Computed values

Task: estimate the one-shot HSE06 on r²SCAN+rVV10 orbitals and geometries result for an unsupported 6-cation-layer Hf0.5Zr0.5O2 (001) slab cleaved from the monoclinic P21/c phase (Hf/Zr alternating planes, 2×1 cell, bare surfaces, 1 Ca_Hf and 1 V_O per 53 Å² cell, dopants in the surface cation layer of the face whose vacuum level was lower before doping) (remark: not checked against measurements).
Answer: solution energy per Ca, taking up rock-salt CaO and giving off monoclinic HfO2 -0.818 eV per Ca